Calculated properties

Cu3SbTe4 [#215]; HSE; mean density of states in a window of roughly ±0.2 eV centred on EF 0.193 states/eV per atom
ZrSn2S2Se4 [#8], at 1 gigapascals; HSE06+D3; unit-cell edge length a 13.95 Å; b-axis length 3.725 Å; unit cell dimension c 8.789 Å; crystal density 5.319 g cm⁻³; avg. NN distance rNN 2.611 Å; shortest bond length from S to its first coordination sphere 2.539 Å
C5FeS5 [#15]; LDA+U; theoretical minimum direct band gap 1.640 eV
ScAg2O4 [#88], -0.75% strain applied along the [001] axis; r²SCAN; strain averaged over the two transverse directions 0.230 %
MoRu2Ni [#123], +0.8% strain applied along the [100] axis; GGA-PBEsol; theoretical bandgap 0.0 eV
MnCo5Tl6 [Cmmm]; HSE; mean density of states in a window of roughly ±0.4 eV centred on EF 0.359 states/eV per atom; spin polarization near EF -10.72 %; max. atomic spin moment ms 4.612 Bohr magnetons
Zr2Nb4TaMoGe4 [I4mm]; GGA-PBEsol; formation energy from the elements -0.5 eV atom⁻¹
Nb2W3Sn [#65], in the V2W3Sn lattice; r²SCAN; avg. NN distance rNN 2.708 Å; avg. NN distance at the Nb site (14 neighbors) 2.913 Å